Computed values

| Compound | Case | Method | Remark | Log10 of the equilibrium fractional coverage by the intact molecule, ignoring reactions (250 °C) |
|---|---|---|---|---|
| amorphous Si3N4 with 4.3 NH2 and 4.3 NH per nm² | (cyclopentadienyl)tris(dimethylamido)hafnium adsorbed on a full inhibitor layer of octylphosphonic acid (bound by OctPO3H2 + NH2* → PC8H18O3* + NH3; 4.3 per nm²), less one molecule per cell,, 1.16 nm² cell, gas at 10 Pa | transition-state theory on ωB97M-V//r2SCAN+rVV10 | not checked against measurements; one patch of a glass that a learned potential made; the reference layer relaxed to a lower form; the slab has a lower form; with estimated vibrations | -7.9 |